Q: What does rev-vdW-DF2 give for the band of the C-C stretch of CH bonded to two C and Mo (mixed with the bend of CH bonded to two C and two Mo; C-C stretch of CH bonded to two C and two Mo; the 2nd highest in wavenumber of 3 such; one mode per cell) at the reacting site after the step C5H5* → C5H4* + H* (earlier: Cp is adsorbed alone) on pristine Mo(110) (1.1 nm² surface cell) (remark: such values missed their lab check in r2SCAN+rVV10; the product may have lower forms)?
A: The harm. freq. is 1272 cm^-1.

Task: estimate the DFT (r2SCAN) result for the boron-oxygen pair (B_Ga–O_As) in zinc blende GaAs [F-43m] (charge -1, Cs symmetry, local vibrational mode: the highest of 4, mainly a stretch of O-B).
Answer: harm. freq. 1321 cm^-1, harmonic mode frequency ω (64-site supercell, Brillouin zone sampled at one point) 1307 cm^-1, harmonic wavenumber ν̃ after ¹¹B → ¹⁰B isotope substitution of the defect boron atom 1360 cm^-1 and harmonic wavenumber after ¹⁶O → ¹⁸O isotopic substitution of the defect's oxygen 1291 cm^-1

Task: estimate the rev-vdW-DF2 result for the band of the C-H stretch of CH2 bonded to two C (mixed with the symmetric C-H stretch of CH2 bonded to two C; one mode per cell) at the reacting site after the step O-H* + Ir(EtCp)(cod) → O-Ir(cod)* + EtCpH (cod = 1,5-cyclooctadiene) on α-cristobalite SiO2(101) surface with 4.9 single silanol groups per nm² (1.6 nm² surface cell) (remark: such values missed their lab check in r2SCAN+rVV10; the product may have lower forms).
Answer: harm. freq. 2908 cm^-1

Q: What does DFT-PBEsol give for the band of the O-H stretch of OH bonded to two Al (the lower in wavenumber of 2 such; one mode per cell) at the reacting site before the step O-H* + Ru(EtCp)2 → O-Ru(EtCp)* + EtCpH on hydroxyl-covered (0001) face of alpha-Al2O3 with 15.3 bridged OH groups/nm² (1.4 nm² surface cell) (remark: such values missed their lab check in r2SCAN+rVV10)?
A: The harm. freq. is 3674 cm^-1.

Q: What does DFT-PBEsol give for the band of the Mo-Cl stretch of Cl bonded to Mo (one mode per cell) at the reacting site after the step MoO2Cl2 → MoO2Cl* + Cl* on pristine W(110) (1.1 nm² surface cell) (remark: such values missed their lab check in r2SCAN+rVV10; the product may have lower forms)?
A: The harm. freq. is 380 cm^-1.

Q: What does DFT-PBEsol give for the band of the O-H stretch of OH bonded to three La (one mode per cell) at the reacting site after the step O-H* + HfCl4 → O-HfCl3* + HCl on hydroxylated hexagonal La2O3(0001) surface with 10.0 OH/nm² (1.2 nm² surface cell) (remark: such values missed their lab check in r2SCAN+rVV10; one of several forms of this termination; the product may have lower forms)?
A: The harm. freq. is 3665 cm^-1.

Task: estimate the HSE06 at r2SCAN's lattice result for the magnesium-vacancy pair (Mg_Si–V_C) in 4H-SiC (4H polytype, charge 0, Cs symmetry, local vibrational mode: the 3rd highest of 3, mostly of atoms other than the defect's Mg, in a phonon gap) (remark: its lab check passed, but had no case like this).
Answer: harm. freq. 686 cm^-1

Task: estimate the rev-vdW-DF2 result for the band of the Al-C stretch of CH3 bonded to Al (mixed with the rock of CH3 bonded to Al; one mode per cell) at the reacting site after the step AlMe3 → AlMe2* + Me* on Ru(0001) with 0.25 ML of O in hcp hollows, (2×2) (1.0 nm² surface cell) (remark: such values missed their lab check in r2SCAN+rVV10; the product may have lower forms).
Answer: harm. freq. 659 cm^-1

Q: What does r2SCAN+rVV10 give for a gain peak (mostly the C-C stretch of CH bonded to two C and Pt; the lower in wavenumber of 2 such) in the infrared difference spectrum (after less before, reacting groups only, field normal to the surface, 20 cm-1 line width) of the step Pt(MeCp)Me3 → C9H15Pt* + H* (Pt(MeCp)Me3 dissociates at a C-H bond of the ring's methyl) on Ir(111) with 0.25 ML of O in fcc hollows, (2×2) (1.0 nm² surface cell) (remark: such values missed their lab check in r2SCAN+rVV10; the product may have lower forms)?
A: The harm. freq. is 1421 cm^-1.

Q: What does HSE06 at r2SCAN's lattice give for B on Be's site next to B on Be's site in wurtzite BeO [P63mc] (charge 0, C1 symmetry, local vibrational mode: the 2nd highest of 2, shared by the defect's B and B) (remark: its lab check passed, but had no case like this; may lie within the host's longitudinal optical band)?
A: The harm. freq. is 1106 cm^-1.

Task: estimate the r2SCAN+rVV10 result for the band of the wag of NH2 bonded to Hf (mixed with the torsion of NH2 bonded to Hf; 3 modes per cell) at the reacting site after the step N-HfCl(NH2)2* + NH3 → N-Hf(NH2)3* + HCl (earlier: HfCl4 binds at N-H and loses Cl as HCl, then NH3 replaces the grafted group's Cl with NH2, releasing HCl (twice)) on β-Si3N4(0001) with NH2 and NH coverages of 6.0 and 6.0 nm⁻² (1.5 nm² surface cell) (remark: such values missed their lab check in r2SCAN+rVV10; the product may have lower forms; less sure, as it couples to atoms that were held).
Answer: harmonic vibrational frequency (intensity-weighted average) 447 cm^-1 and harmonic wavenumber with deuterium substituted for hydrogen 336 cm^-1

Task: estimate the RPBE at r2SCAN's lattice result for the silicon-strontium pair (Si_Hf–Sr_Hf) in HfO2 [Pca2_1] (charge -2, C1 symmetry, local vibrational mode: the 2nd highest of 3) (remark: its lab check passed, but had no case like this).
Answer: harm. freq. 802 cm^-1

Task: estimate the HSE06 at r2SCAN's lattice result for In on Ga's site next to Si on Ga's site in β-Ga2O3 [C2/m] (charge +1, at a 6-fold site of Ga and a 4-fold site of Ga, C1 symmetry, local vibrational mode: the highest of 4, mainly a stretch of O-Si) (remark: its lab check passed, but had no case like this).
Answer: harm. freq. 914 cm^-1

Task: estimate the DFT-PBEsol result for the band of the wag of GeH2 bonded to Ge (mixed with the wag of H bonded to Ge and Si; the higher in wavenumber of 2 such; one mode per cell) at the reacting site after the step Ge2H6(g) → Ge2H5* + H* (at the two atoms of one dimer (bare Si and bare Ge)) on pristine Si(001)(2×1) (2.4 nm² surface cell) (remark: the product may have lower forms).
Answer: harm. freq. 703 cm^-1

Task: estimate the PBEsol at r2SCAN's lattice result for Be on In's site next to P on In's site in zinc-blende InP [F-43m] (charge -1, Cs symmetry, local vibrational mode: the 2nd highest of 13 found about its light atoms) (remark: further local modes may be missing; the cell may be too small).
Answer: harmonic mode frequency ω (64-site supercell, Brillouin zone sampled at one point) 473 cm^-1

Task: estimate the PBEsol at r2SCAN's lattice result for B on Ga's site next to S on N's site in wurtzite GaN [P63mc] (charge +1, Cs symmetry, local vibrational mode: the highest of 8).
Answer: harm. freq. 813 cm^-1

Task: estimate the DFT (r2SCAN) result for the niobium-hydrogen pair (Nb_W–H_i) in 2H-WSe2 [P6_3/mmc] (2H polytype, at the measured lattice, charge 0, C2v symmetry, local vibrational mode: the 3rd highest of 4).
Answer: harm. freq. 802 cm^-1 and harmonic wavenumber with deuterium substituted for the hydrogen atom of the defect 570 cm^-1

Q: What does PBEsol at r2SCAN's lattice give for the aluminum-boron pair (Al_Mg–B_Mg) in rock salt MgO (charge +2, Cs symmetry, local vibrational mode: the 3rd highest of 4, mostly of atoms other than the defect's B and Al) (remark: its lab check passed, but had no case like this)?
A: The harmonic mode frequency ω (78-site supercell, Brillouin zone sampled at one point) is 842 cm^-1.

Task: estimate the rev-vdW-DF2 result for the band of the bend of OH bonded to Hf and two Zr (the higher in wavenumber of 2 such; one mode per cell) at the reacting site after the step O-HfCl3* + H2O → O-HfCl2(OH)* + HCl (earlier: HfCl4 binds at O-H and loses Cl as HCl) on hydroxylated monoclinic ZrO2(-111) (bridging OH density 4.5 nm⁻²) (1.3 nm² surface cell) (remark: such values missed their lab check in r2SCAN+rVV10; the product may have lower forms).
Answer: harm. freq. 852 cm^-1

Task: estimate the DFT-PBEsol result for the band of the C-H stretch of CH3 bonded to two Rh (the higher in wavenumber of 2 such; one mode per cell) at the reacting site after the step AlMe3 → AlMe2* + Me* on pristine Rh(111) (1.0 nm² surface cell) (remark: such values missed their lab check in r2SCAN+rVV10; the product may have lower forms).
Answer: harm. freq. 2903 cm^-1

Task: estimate the DFT (r2SCAN) result for Ga on Sb's site next to interstitial H in zinc-blende GaSb [F-43m] (charge -1, Cs but nearly C3v symmetry, local vibrational mode: the 2nd highest of 5, a bend or wag of H across its bonds to Ga and Ga) (remark: less sure, as it changed much with one k-point).
Answer: harm. freq. 293 cm^-1

Task: estimate the r2SCAN+rVV10 result for the band of the S-H stretch of weakly hydrogen-bonded SH bonded to three Zn (one mode per cell) at the reacting site before the step S-H* + HfCl4 → S-HfCl3* + HCl on zinc-blende ZnS(110) slab bearing two intact H2S, one SH and one H for every three surface Zn atoms (1.2 nm² surface cell).
Answer: harm. freq. 2551 cm^-1 and harmonic wavenumber with deuterium substituted for hydrogen 1832 cm^-1

Task: estimate the DFT-PBEsol result for the band of the bend of OH bonded to two Zn (mixed with the bend of OH bonded to Ga; bend of OH bonded to Al and Zn; the higher in wavenumber of 2 such; one mode per cell) at the reacting site after the step O-AlCl2* + H2O → O-AlCl(OH)* + HCl (earlier: AlCl3 monomer binds at O-H and loses Cl as HCl) on amorphous InGaZnO4 with 6.9 OH per nm² (1.2 nm² cell) (remark: such values missed their lab check in r2SCAN+rVV10; one small patch, and a learned potential made the glass; the product may have lower forms).
Answer: harm. freq. 860 cm^-1

Q: What does RPBE at r2SCAN's lattice give for Al on Y's site next to Hf on Y's site in cubic Y2O3 [Ia-3] (charge -1, C1 symmetry, local vibrational mode: the highest of 2 found about its light atoms, mainly a stretch of O-Al) (remark: its lab check passed, but had no case like this)?
A: The harm. freq. is 703 cm^-1.